vdW-DF-cx gives Ge1 Ir4 Si3 in #146 (remark: doubtful: it includes the strain energy of another functional's geometry) an enthalpy of formation of -0.49 eV atom⁻¹.